According to rev-vdW-DF2, HCHO(ad) on a Ru(0001) slab preloaded with 2.5 acac ligands per nm² (1.59 nm² cell, acac: acetylacetonate) (remark: this method missed its lab check on clean surfaces; the clean surface's cell may differ in width) has a change in adsorption energy from the clean surface (positive if weaker) of 0.05 eV.